r2SCAN+rVV10 gives V2AlC(0001) on a ZnAs(100) substrate (remark: this method failed a lab check: work of separation) a work of separation of 3.30 J/m².

r2SCAN+rVV10 gives ZrN(100) on a ferroelectric orthorhombic HfO2(100) substrate (remark: this method failed a lab check: work of separation) a work of separation of 1.99 J/m².

r2SCAN+rVV10 predicts that trigonal La2O3(01-11) on a NaErS2(0001) substrate, lattice match 2 has a work of separation of 0.565 J/m², a shortest distance across of 2.21 Å and an interface dipole of 0.487 eV.

r2SCAN+rVV10 predicts that Pm-3m PrCd(110) on Cmcm Ca3VN3(001) (remark: this method failed a lab check: work of separation) has a work of separation of 1.54 J/m².

r2SCAN+rVV10 with HSE06 band edges gives AlWO4(20-1) on top of Ge(110) a valence offset (film less substrate) of -1.88 eV and a conduction offset (film less substrate) of -0.225 eV.

r2SCAN predicts that ZrFe4Si2 (space group P42/mnm) (no spin) has a volume of 12.3 Å³/atom.

r2SCAN gives HfSi/BAs(001) an interface energy of 0.854 J/m².

r2SCAN+rVV10 gives InP(110) on a t-HfO2(100) substrate a work of separation of 0.630 J/m², a shortest distance across of 2.07 Å and an interface dipole of 1.49 eV.

r2SCAN+rVV10 predicts that P63mc ZnO(10-10) on C2/m As2Te3(100) has a work of separation of 0.402 J/m², a shortest distance across of 2.65 Å and an interface dipole of 0.771 eV.

HSE06 with spin–orbit coupling predicts that the Ge–Si0.40625Ge0.5Sn0.09375 heterointerface grown on Ge(110) has an electron barrier from the first layer into the second of -0.0924 eV, a hole barrier from the first layer into the second of 0.160 eV and a calculated first layer's gap of 0.716 eV.

r2SCAN with HSE06 band edges predicts that Hf3Si2 on Ge(111) has an electron barrier of 0.671 eV and a hole barrier of -0.0183 eV.

r2SCAN+rVV10 predicts that ScTaO4(110) on a cubic CdS(110) substrate has a work of separation of 0.458 J/m², a shortest distance across of 2.30 Å and an interface dipole of -0.300 eV.